First-principles data

Task: estimate the GGA-PBEsol result for Ta2P3 (space group #12) (on the lattice of W2P3).
Answer: electronic DOS in a window of about ±0.2 eV centered on the Fermi energy 0.448 states/eV per atom

Task: estimate the GGA-PBEsol result for CuNi3 (space group #59).
Answer: electronic DOS in a window of about ±0.2 eV centered on the Fermi energy 1.434 states/eV per atom, spin polarisation of the electronic states near the Fermi level -69.80 %, G_VRH 79.40 GPa, E_VRH 211.9 GPa, largest single-site spin moment (m_max) 0.515 Bohr magnetons and ν_H 0.334